When tetragonal Gd2Ni2O5 [P4/mmm, tetragonal] is calculated with r²SCAN+U and HSE06 (remark: has imaginary modes), the electronic part of the relative permittivity (ε_el) is 5.55, the refractive index is 2.36, the optical anisotropy Δn is 0.104, the sub-gap reflectivity R is 0.163, the electronic polarizability α_e is 14.9 Å³ per formula unit and the highest LO frequency of the IR-active modes is 736 1/cm.